Calculations on the (11-20) face of Mg2SeTe in R3m (15.3-Å-thick slab) with PET-OMat-S (machine-learned potential) yield a surface energy of 0.3 J/m2.
With DFT-r2SCAN, we obtain for the (100) surface of Hf5N4 in I4/m (3.5 Å film) a surface energy of 2.3 J/m2.
Calculations on the (110) face of Rh2Ir3 in I4/mmm (3.8-Å-thick slab) with DFT-PBEsol yield a surface energy of 3.1 J/m2.
Calculations on the (10-10) face of wurtzite MnSe (14.3-Å-thick slab) with DFT-r2SCAN (remark: not the ground state) yield a surface energy of 0.5 J/m2.
Calculations on the (100) surface of Rh3Cu in I4/mmm (5.6 Å film) with DFT-r2SCAN yield a surface energy of 2.3 J/m2.
Calculations on the (11-20) face of In4P2AsSb in P3m1 (10.7-Å-thick slab) with r²SCAN+SOC (remark: doubtful: it includes the strain energy of another functional's geometry) yield a surface energy of 0.5 J/m2.
Calculations on the (100) surface of Hf3NiGe2 in Pnma (10.6 Å film) with PET-OMat-S (machine-learned potential) yield a surface energy of 1.6 J/m2.
Calculations on the (10-11) surface of Sr2P in R-3m (11.2 Å film) with MACE-MPA-0 (machine-learned potential) yield a surface energy of 0.5 J/m2.
Calculations on the (110) face of AlCu2Sc in Fm-3m (6.5-Å-thick slab) with LDA (VWN) (remark: doubtful: it includes the strain energy of another functional's geometry) yield a surface energy of 1.8 J/m2.
With DFT-PBEsol, we obtain for the (110) face of Pd4ZrCa3 in P4/mmm (9.6-Å-thick slab) a surface energy of 0.9 J/m2.
With DFT-r2SCAN, we obtain for the (10-10) face of Ga3Ni4Mg in R-3m (4.7-Å-thick slab) (remark: doubtful: the cells may differ in a second way, such as a distortion that only some of them made, so their differences needn't come from the stated change) a surface energy of 1.4 J/m2.
With HSE12s, we obtain for the (100) face of CdCaBaSb2 in Cmc2_1 (9.4-Å-thick slab) (remark: doubtful: it includes the strain energy of another functional's geometry) a surface energy of 0.7 J/m2.
Calculations on the (11-20) face of In2Cu2AgNi in P3m1 (8.8-Å-thick slab) with DFT-r2SCAN yield a surface energy of 1.0 J/m2.
With r²SCAN+D3(BJ)-ATM, we obtain for the (001) face of AlGaHf in P4/nmm (20.9-Å-thick slab) a surface energy of 1.9 J/m2.
With HSE12s, we obtain for the (10-11) face of Mn2PbCl6 in P-31m (12.4-Å-thick slab) (remark: doubtful: it includes the strain energy of another functional's geometry) a surface energy of 0.2 J/m2.
Calculations on the (010) face of Ga2Ba3Ge2 in Immm (12.4-Å-thick slab) with WC (remark: doubtful: it includes the strain energy of another functional's geometry) yield a surface energy of 1.0 J/m2.